DFT results

## B2CO (I-42d), at 5 GPa
LDA results
calculated bandgap: 2.9 eV

## NaLi3Sr2Te4 (Cm, No. 8)
HLE17 results
calculated bandgap: 3.2 eV

## CaCdH2O2F2 (Pm, No. 6)
mTASK results
calculated bandgap: 5.9 eV

## SnGe3O6 (R3, No. 146), at 0.5 gigapascals
optB88-vdW results
calculated bandgap: 2.9 eV

## CdTl4P4S (R3m)
HSE06 results
calculated bandgap: 0.0 eV

## PdAu5 (Cmmm, No. 65), with the lattice vectors of NiAu5
r²SCAN+rVV10 results
calculated bandgap: 0.0 eV

## KGaPH (P3m1, No. 156)
DD-RSH-CAM results
calculated bandgap: 3.1 eV

## Sc3AlGeO8 (Cm)
optPBE-vdW results
calculated bandgap: 3.5 eV